Calculated properties

Task: estimate the DD-RSH-CAM result for Re on B's site in cubic BAs in F-43m.
Answer: distance from the Re atom to its nearest neighbour, As (charge 0) 2.28 Å and displacement of the Re atom from the lattice site (charge 0) 0.04 Å

Task: estimate the HSE06 result for Zr on Al's site next to Zr on Al's site in wurtzite AlN in P63mc (charge +1, spin 1/2, about Cs symmetry, nucleus: Al with 4 N at 1.86 to 1.91 Å, 3.11 Å from the atom with the most spin) (remark: the isotropic part lacks core polarization).
Answer: isotropic ²⁷Al hyperfine coupling a -5.68 MHz and axial ²⁷Al hyperfine coupling b (A∥ = a + 2b) 2.96 MHz

Task: estimate the RPBE result for Sn solute atom at the Σ3 (111) symmetric tilt grain boundary about [1-10] in fcc Ir (A = 0.77 nm² per solute) (remark: only its sign in r2SCAN was checked against measurements).
Answer: Rice-Wang change in the work of separation per solute atom (negative if embrittling) (solute left where the cleavage finds it) -1.85 eV

Q: What does r2SCAN give for Sn_Pd substitutional defect in amorphous Pd$_{80}$Si$_{20}$ (mean across local environments, one per site) (remark: this method missed its lab check; a learned potential made the glass; some hops differ from the host atom's; sites were chosen for an easy hop of the host's atom)?
A: The activation energy of the vacancy hop relative to Pd's own (barrier difference less binding) is -0.44 eV.

Task: estimate the PBEsol on r2SCAN geometries result for interstitial O (1.2 Å outside the electrode's outer plane; nearest its centre are O at 0.0 Å, Al at 1.8 Å and Hf at 2.0 Å) in a stack of amorphous HfO2 between Ti3AlC(001) electrodes (remark: atoms' shifts narrowly missed their lab check; one small model of the interface; includes a wider rearrangement of the stack; the stack's own moments are left out).
Answer: initial-state O 1s binding-energy shift caused by the defect (one atom 3.7 Å from the defect's centre) 0.22 eV, initial-state Ti 2p binding-energy shift caused by the defect (mean over 2 atoms 3.8 Å from the defect's centre) -0.04 eV and initial-state O 1s binding-energy shift caused by the defect (one atom 3.9 Å from the defect's centre) 0.46 eV

Task: estimate the rev-vdW-DF2 result for PtF6 adsorbed on Si-terminated PtSi(011) (axes b < a < c) precovered with 5.7 Cl per nm² (1.58 nm² cell) (remark: this method missed its lab check on clean surfaces; the surface itself rearranges; the layer rearranges into a higher form than its reference, and a lower one may exist; an adsorbed state may be short-lived).
Answer: adsorption energy (negative if bound) -4.23 eV

Q: What does optB88-vdW//rev-vdW-DF2 give for the reaction Ni(CH2CHCH2)(Cp)* → Ni(CH2CCH2)(Cp)* + H* on Ni-terminated δ-Ni2Si(100) (axes b < a < c) precovered with 22.9 Ni per nm² (1.05 nm² cell) (remark: the same calculation in rev-vdW-DF2 missed its lab check on clean surfaces' barriers; the program warned about an electronic state)?
A: The energy of the transition state relative to the gas-phase reactant is -2.73 eV and the energy of the transition state less that on the clean surface, both relative to the gas is -1.28 eV.

Task: estimate the RPBE on r2SCAN geometries result for an iron-on-nitrogen substitution (Fe$_\text{N}$) in vanadium nitride (VN) in #187 (remark: not checked against measurements).
Answer: solution energy (against bulk Fe and N2) 7.07 eV

Q: What does r2SCAN give for an H atom (of a hydroxyl; nearest O at 0.970 and 2.41 Å; its O has Zn at 2.03 Å (which has 4 O), Zn at 2.07 Å (5 O), In at 2.35 Å (6 O)) at interstitial H (charge +1; as a hydroxyl; nearest metals In at 2.5 Å, Zn at 2.5 Å, Zn at 2.5 Å, Ga at 2.8 Å and Zn at 3.1 Å) in glassy InGaZnO$_4$ (remark: such values missed their lab check, which had only other elements; a learned potential made the glass)?
A: The quadrupole coupling C_Q of ²H is 0.289 MHz and the field-gradient asymmetry η is 0.02.

Q: What does PBEsol on rescaled r2SCAN geometries give for a free-standing 1.14 nm thick (10-10) film of Cu2Al3 in P-3m1 (10 atomic layers, both faces Al-terminated) (remark: not checked against measurements)?
A: The excess energy over the bulk crystal (0 K, surplus atoms referred to Al metal) is 0.227 eV/atom and the excess energy per nominal surface area (0 K, surplus atoms referred to Al metal) is 1.42 J/m².

Q: What does PBEsol give for randomly distributed Co_Ti substitutional defects in titanium disilicide (TiSi$_2$) in #70 (2.9 defects per 100 lattice sites, i.e. 9% of the Ti sublattice)?
A: The density is 4.27 g/cm³ and the volume change from the perfect crystal with as many sites (uncertain by 0.5 points or more) is -1.3 %.

Q: What does HISS give for trivalent Si (one dangling bond, neighbors Ge, O and Si) near the interface between SiO$_2$ and (001)-oriented Si$_{0.5}$Ge$_{0.5}$ epitaxially strained to Si (0.7 Å into the Si0.5Ge0.5 from interface 2, total charge 0, reaction: Si• + H2O → Si-OH + H) (remark: one path at one site in one model; the bonds that change differ from those named; the released atom ends up bonded, not free; only one step of a longer route, starting from an intermediate; not checked against measurements)?
A: The reverse barrier is 0.88 eV.

Task: estimate the ωB97X-D3(BJ) result for WOClI$_3$ + HI → WOI$_4$ + HCl (gas-phase protonolysis).
Answer: W-I distance (new bond in the first product) 2.63 Å, W-I Mayer bond order (new bond in the first product) 1.11, Hirshfeld charge on the W in the first product 0.48 e, H-Cl distance (new bond in the second product) 1.28 Å and H-Cl Mayer bond order (new bond in the second product) 0.99

Q: What does DD-PBE0 on r2SCAN geometries give for calcium interstitial in amorphous TiO$_2$ (E$_F$ halfway between the valence and conduction band edges) (remark: not checked against measurements; a learned potential made the glass)?
A: The most stable charge state is 2 e.

Task: estimate the transition-state theory on RPBE with r2SCAN+rVV10's prefactor result for an individual Rh atom on the (100) surface of Au (remark: the same calculation in r2SCAN+rVV10 missed its lab check on barriers; the adatom is metastable, as it's lower once it enters or rearranges the surface; functionals disagree on its spin).
Answer: rate per path of hopping in the easiest direction (25 °C) 1.4e-06 s⁻¹, rate per path of hopping in the easiest direction (100 °C) 0.0069 s⁻¹, rate per path of hopping in the easiest direction (250 °C) 110 s⁻¹ and rate per path of hopping in the easiest direction (400 °C) 25000 s⁻¹

Task: estimate the r2SCAN+rVV10 result for the reaction La-O + HCl → La-Cl + H-O of one molecule with one La-O bond in La$_2$O$_3$ with an amorphous structure (at one 2.82 Å bond picked as typical, with the attacked La bonded to 6 O, and the leaving O to 5 La at angles of 81°, 85°, 93° and 175° to the bond) (remark: a learned potential made the glass; other bonds change too; the molecule falls apart with no barrier; the attacked bond doesn't fully break).
Answer: zero-point correction to the reaction energy (from the free gas and the empty glass) 0.13 eV